Calculated properties

rVV10 run on TlCuS [P4/nmm, no. 129] finished: bulk modulus = 35 GPa
DFT-r2SCAN run on ZrTi₂SnSe₈, neutral missing Se atom (next to 1 Sn and 2 Ti) in a sheet, 24-atom simulation cell finished: computed widest gap near the Fermi level = 0.519 eV, computed gap between filled and empty levels = 0.519 eV